DFT results

PdCoFe₁₄ (space group I4/mmm); GGA-PBEsol; density 8.657 g/cm³; mean distance to the nearest neighbour 2.429 Å; lattice constant a 5.662 Å; lattice constant c 11.33 Å; mean distance from the Pd site to its 8 nearest neighbours 2.516 Å
AlNbF8 (space group Amm2); GGA-PBEsol; density 3.174 g/cm³; mean distance to the nearest neighbour 1.765 Å; lattice constant a 5.733 Å; lattice constant b 7.362 Å; lattice constant c 6.740 Å; mean distance from the Al site to its 6 nearest neighbours 2.245 Å
Sn₄S₄Se₃Te (space group P3m1); r2SCAN+D3(BJ); density 5.286 g/cm³; mean distance to the nearest neighbour 2.659 Å; lattice constant a 3.768 Å; lattice constant c 24.72 Å; mean distance from the Sn site to its 6 nearest neighbours 2.674 Å
Lu4GeAsSe2 (space group P2/m); GGA-PBEsol; density 9.396 g/cm³; mean distance to the nearest neighbour 2.780 Å; lattice constant a 6.884 Å; lattice constant b 3.973 Å; lattice constant c 6.892 Å; β of the conventional cell 109.5 °
Hg₄Mg₂SSe₅ (space group P3m1); r²SCAN; density 6.331 g/cm³; mean distance to the nearest neighbour 2.602 Å; lattice constant a 4.296 Å; lattice constant c 20.97 Å; mean distance from the Mg site to its 4 nearest neighbours 2.576 Å
InAl₃Ga₄As₆P₂ (space group Cm); HSE; density 4.490 g/cm³; mean distance to the nearest neighbour 2.426 Å; lattice constant a 13.89 Å; lattice constant b 8.013 Å; lattice constant c 8.020 Å; β of the conventional cell 125.2 °
Zr₃HfS₆Se₂ (space group R-3m); r²SCAN; density 4.568 g/cm³; mean distance to the nearest neighbour 2.577 Å; lattice constant a 7.513 Å; lattice constant c 17.90 Å; mean distance from the Hf site to its 6 nearest neighbours 2.546 Å
CaH₂ (space group Fm-3m); HSE; density 1.750 g/cm³; mean distance to the nearest neighbour 2.350 Å; lattice constant a 5.426 Å; shortest distance from Ca to another atom 2.350 Å; vs observed: CaH2 (distorted PbCl2 type, Pnma): density 1.9 g/cm³